DFT results

Tl3Co2F7 in C2 was studied in r²SCAN+U+rVV10, where its nearest neighbours (Co–F) equals 2.01 Å and its nearest neighbours (Tl–F) equals 2.69 Å.

Within DFT (r2SCAN), Bi12SnO20 in I23 is found to have a nearest neighbours (Sn–O) of 1.97 Å and a nearest neighbours (Bi–O) of 2.07 Å.